DFT results

formula  space group  case  functional  result  experimental value
SnGaZnSb3  I-4  -  r2SCAN+rVV10  volumetric mass density 5.68 g/cm³; formation energy with respect to competing phases 3 meV per atom; cohesive energy 2.88 eV/atom  -
CPN3  P3  -  r2SCAN+rVV10  volumetric mass density 1.66 g/cm³; formation energy with respect to competing phases 255 meV per atom; cohesive energy 5.13 eV/atom; density of states at the Fermi energy 0.09 per eV per atom  -
HTB-FeF3  Cmcm  -  r²SCAN  volumetric mass density 3.16 g/cm³; formation energy with respect to competing phases 18 meV per atom; cohesive energy 4.43 eV/atom  FeF3 (D0_12, R-3c): density 3.52 g/cm³; FeF3 (R-3c): cohesive energy 4.25 eV per atom (heats of formation)
Y3GdCOCl4  P3m1  -  r²SCAN  volumetric mass density 4.24 g/cm³; formation energy with respect to competing phases 51 meV per atom; cohesive energy 5.46 eV/atom  -
AuBS2  I-42d  -  r²SCAN  volumetric mass density 7.05 g/cm³; formation energy with respect to competing phases 225 meV per atom; cohesive energy 4.01 eV/atom  -
InCoCuO4  Cm  -  r2SCAN+U  volumetric mass density 6.21 g/cm³; formation energy with respect to competing phases 67 meV per atom  -
lithium nitridoferrate(III)  P-4m2  -  r²SCAN  volumetric mass density 3.21 g/cm³; formation energy with respect to competing phases 61 meV per atom; cohesive energy 3.67 eV/atom  -
MoTl2O6  P-1  -  r²SCAN  volumetric mass density 8.38 g/cm³; formation energy with respect to competing phases -9 meV per atom; cohesive energy 4.35 eV/atom  -
BiTeS2  R3m  no spin  r2SCAN+rVV10  volumetric mass density 6.11 g/cm³; cohesive energy 3.03 eV/atom  -
Mg7Si2Sb2  Cmm2  -  r²SCAN  volumetric mass density 2.87 g/cm³; formation energy with respect to competing phases 48 meV per atom; cohesive energy 2.70 eV/atom  -
Au2PtHfSr  Pmma  -  r²SCAN  volumetric mass density 12.95 g/cm³; formation energy with respect to competing phases 64 meV per atom; cohesive energy 5.04 eV/atom; density of states at the Fermi energy 0.42 per eV per atom  -
CoAlB  C2/m  -  r²SCAN  volumetric mass density 5.47 g/cm³; formation energy with respect to competing phases 42 meV per atom; cohesive energy 5.15 eV/atom; density of states at the Fermi energy 0.19 per eV per atom  -
CuAl3O6  R-3  -  r²SCAN  volumetric mass density 4.58 g/cm³; formation energy with respect to competing phases 26 meV per atom; cohesive energy 5.78 eV/atom  -
HgCsTeO3  R-3m  -  r²SCAN  volumetric mass density 5.71 g/cm³; formation energy with respect to competing phases 1 meV per atom; cohesive energy 3.17 eV/atom  -
MnLiTe2  I-42d  -  r²SCAN  volumetric mass density 4.32 g/cm³; cohesive energy 2.95 eV/atom; density of states at the Fermi energy 0.404 per eV per atom  -
Ge2WSe7  P2  -  r2SCAN+rVV10  volumetric mass density 5.31 g/cm³; formation energy with respect to competing phases 50 meV per atom; cohesive energy 3.86 eV/atom  -
IrRhPtBiO6  Cccm  -  r²SCAN  volumetric mass density 10.94 g/cm³; formation energy with respect to competing phases 34 meV per atom; cohesive energy 4.69 eV/atom; density of states at the Fermi energy 0.34 per eV per atom  -
HfAl2Se5  P21/m  -  r2SCAN+rVV10  volumetric mass density 5.17 g/cm³; formation energy with respect to competing phases 61 meV per atom; cohesive energy 4.60 eV/atom  -
Ru2Au3O6  C2/m  -  r²SCAN  volumetric mass density 10.12 g/cm³; cohesive energy 4.29 eV/atom; density of states at the Fermi energy 0.508 per eV per atom  -
RuV2Si6  C2  -  r²SCAN  volumetric mass density 5.50 g/cm³; formation energy with respect to competing phases 52 meV per atom; cohesive energy 5.30 eV/atom  -
FeSb3O6  P-1  -  r2SCAN+U+rVV10  volumetric mass density 5.23 g/cm³; formation energy with respect to competing phases 65 meV per atom  -
SnGe2Sb  Imma  -  r²SCAN  volumetric mass density 5.46 g/cm³; formation energy with respect to competing phases 60 meV per atom; cohesive energy 3.34 eV/atom; density of states at the Fermi energy 0.02 per eV per atom  -
ordered Cd0.75Zn0.25Se  P-43m  -  r2SCAN+rVV10  volumetric mass density 5.57 g/cm³; formation energy with respect to competing phases 9 meV per atom; cohesive energy 2.80 eV/atom  -
Li2SiTeO6  R3  -  r²SCAN  volumetric mass density 4.48 g/cm³; formation energy with respect to competing phases 36 meV per atom; cohesive energy 4.76 eV/atom  -
Ba3WInP4  P21/c  -  r²SCAN  volumetric mass density 4.66 g/cm³; formation energy with respect to competing phases 110 meV per atom; cohesive energy 4.22 eV/atom  -
Ru3AlSb4  P2/m  -  r2SCAN+rVV10  volumetric mass density 8.78 g/cm³; formation energy with respect to competing phases 74 meV per atom; cohesive energy 4.70 eV/atom; density of states at the Fermi energy 0.17 per eV per atom  -
FeTcO3  Cc  -  r2SCAN+U  volumetric mass density 6.17 g/cm³; formation energy with respect to competing phases 38 meV per atom  -
PdCoCrSrP3  Pnma  -  r²SCAN  volumetric mass density 5.50 g/cm³; formation energy with respect to competing phases 187 meV per atom; cohesive energy 4.08 eV/atom; density of states at the Fermi energy 0.27 per eV per atom  -
Ni2CoGe2  Cmcm  -  r²SCAN  volumetric mass density 8.74 g/cm³; formation energy with respect to competing phases 60 meV per atom; cohesive energy 4.51 eV/atom; density of states at the Fermi energy 0.28 per eV per atom  -
Mn4NbZr  R3m  -  r2SCAN+rVV10  volumetric mass density 7.22 g/cm³; formation energy with respect to competing phases 58 meV per atom; cohesive energy 4.50 eV/atom; density of states at the Fermi energy 0.68 per eV per atom  -
BiRh3S6  C2/m  -  r2SCAN+rVV10  volumetric mass density 5.80 g/cm³; formation energy with respect to competing phases 114 meV per atom; cohesive energy 4.33 eV/atom  -
CuZnV2O6  C2/m  -  r2SCAN+U  volumetric mass density 5.24 g/cm³; formation energy with respect to competing phases 237 meV per atom; density of states at the Fermi energy 0.30 per eV per atom  -